Calculated properties

| crystal | symmetry | system | functional | remark | result |
|---|---|---|---|---|---|
| fluorinated (001) surface of monoclinic ZrO₂ with a bridging F coverage of 7.5 nm⁻² | - | surface F atom (bonded to 2 Zr; 0.6 Å below the surface's top heavy atom; one of 4 alike) | r²SCAN ΔSCF on r²SCAN+rVV10 geometries | its lab check passed, but had no case like this | F 1s core ionization energy (vacuum-level reference, calibrated using one measured peak) 691.13 eV |
| H atom elimination from YH₂(OH) upon gas-phase electron capture to leave the YH(OH)⁻ anion | - | - | CCSD(T)//ωB97X-D3(BJ) | not checked against measurements | 0 K thermochemical threshold energy 2.05 eV |
| ZrO₂ with the monoclinic P21/c structure, Sr acceptors on 3.12% of the cation sublattice, O-site vacancies (1.56%) providing charge compensation | - | +3% biaxial strain relative to the polar phase's (111) plane, lowest-energy orientation for this phase, one Zr₃₁SrO₆₃ SQS cell | DFT-PBEsol | not checked against measurements | average clamped static dielectric constant 22.3; static κ normal to the film at fixed strain, with the long axis about 55° and the 2-fold axis about 55° off the film normal and the normal in the obtuse angle 22.7; average high-frequency dielectric constant ε∞ 5.38; lowest principal static dielectric constant at constant strain 18.3; intermediate principal static dielectric constant at constant strain 23.6; greatest principal value of the static relative permittivity tensor at zero strain change 25.1 |
| the gas-phase dissociative ionization e⁻ + InMe2(NSi2H6) → InMe(NSi2H6)⁺ + CH3 + 2 e⁻ | - | - | PBE0-D3(BJ)//ωB97X-D3(BJ) | not checked against measurements | 0 K thermochemical threshold energy 8.93 eV |
| Σ41 (910)[001] symmetric tilt grain boundary in bcc Ta | - | - | DFT-PBEsol | the same calculation in r2SCAN missed its lab check; a lower structure may exist | excess energy of the grain boundary per unit area 1.041 J/m2 |
| cubic ZnTe | - | F interstitial (Fᵢ) | DFT-HSE06 | - | dNN(F–Zn) at q = +1 2.01 Å |
| (101) surface of α-cristobalite SiO₂ with 4.9 Q³ silanols/nm² | - | band of the O-H stretch of OH bonded to Hf and Si (one mode per cell) at the reacting site before the step Hf-O-H* + HfCl4 → Hf-O-HfCl3* + HCl (earlier: HfCl4 binds at O-H and loses Cl as HCl, then H2O replaces the grafted group's Cl with OH, releasing HCl (three times)), cell area 1.6 nm² | DFT-PBEsol | not checked against measurements | per-cell infrared absorption intensity for light polarized normal to the surface 23 km/mol |
| the aqueous cleavage of the Si-O bond of Si(OH)2F-OSiH3 (a cluster model of SiO2) by HF | - | no further explicit waters, etchant at 1 mol/L, associative path | LC-ωPBE-D3(BJ)/SMD//B3LYP-D4 | this method missed its lab check; in ωB97M-V/SMD it lies below a neighboring minimum, so is no barrier from that side; the vibrations don't confirm a saddle | ΔG(TS3, Si–O cleavage) vs. separated reactants at 25 °C 27.9 kJ/mol |
| Ni₂Si | Pnma, orthorhombic | Ni self-interstitial (Niᵢ) | DFT-r2SCAN | not checked against measurements | migration volume along b 0.1 Å^3; effective attempt frequency ν* from the Vineyard formula, b direction 1.7 THz; unstable-mode frequency (magnitude) at the saddle point for diffusion along the b axis 2.0 THz |
| thermal ALD of Ru on Ru(0001) from Ru(C2H5)Cp(CO)2, then O2, then CH3OH | - | doses: 10 Pa for 2 s then 100 Pa for 10 s then 100 Pa for 10 s, with 5 s purges | a mean-field microkinetic model on RPBE//rev-vdW-DF2 (worse than guessing on published processes) | this model missed its lab check; the model has no sink for the precursor's carbon, so any that stays limits growth; etching; that may be false, as this functional puts deposition too far uphill; etching may be this functional's error | net number of Ru atoms deposited per unit area per cycle at 400 °C -0.60 atoms/nm² |
| single In atom inserted into an amorphous SiCN:H network with 39 at.% H | - | charge +2, Fermi level at the gap centre, ⟨lowest-energy site⟩ averaged over the simulation cells | DD-PBE0 on r²SCAN geometries | not checked against measurements; the glass is a bond-switching model; charge or spin leaves the guest in some cells; the glass settled further in some cells | insertion energy relative to an isolated In atom 1.62 eV |
| gas-phase ligand exchange between GeCl₄ and AlI₃ to form GeCl₃I and AlClI₂ | - | - | PW6B95-D3(BJ)//ωB97X-D3(BJ) | not checked against measurements | enthalpy barrier at 298 K with respect to the free reactants on the singlet potential energy surface 24.3 kJ/mol |
| (111)-oriented silicon in which every top surface atom carries one H atom | - | etch step (*Si)SiF3 + HCl(g) → *SiH + SiClF3(g) (HCl breaking the last Si-Si back bond), 1.15 nm² surface cell | r²SCAN+rVV10 | this method missed its lab check on barriers | barrier height ΔE‡ above the adsorbed pre-reaction complex 1.58 eV; ΔETS vs. isolated reactants 1.40 eV; E(TS) − E(adsorbed products) 2.26 eV; max(E_later − E_earlier) over all pairs of states on the reaction pathway, desorption included 1.58 eV |
| Cu | Fm-3m, cubic | B-N pair (interstitial B and interstitial N), supercell: 108 sites, separation: 2.87 Å, shared host neighbors: 2, Cu neighbors: 6 for B, 6 for N | RPBE on rescaled r²SCAN geometries | not checked against measurements; the lone B has another site of nearly the same energy | binding energy of the complex (positive if association is favoured) -0.216 eV |
| HfSiO4 | I41/amd | Al on Si's site, charge +1, spin 1, about C2 symmetry, nucleus: O with 1 Si at 1.63 Å and 2 Hf at 2.11 to 2.32 Å, 2.79 Å from the atom with the most spin, mean of 2 alike | r²SCAN on HSE06 geometries | a lower, rearranged state exists; in a test radical the isotropic part was over 25% off the all-electron value | Fermi contact hyperfine coupling a_iso of ¹⁷O -3.23 MHz; anisotropic part b of the ¹⁷O hyperfine interaction (A∥ = a_iso + 2b) -3.65 MHz |
| zinc-blende BP | F-43m | O on P's site, charge -1, O relaxed off the site, no free-carrier scattering, 1e20 defects/cm³ | r²SCAN + T-matrix and Boltzmann transport | this method missed its lab check on dopants that give free carriers | suppression of the phonon thermal conductivity at room temperature 67 %; defect-induced thermal resistivity at room temperature 4.3 m K/kW |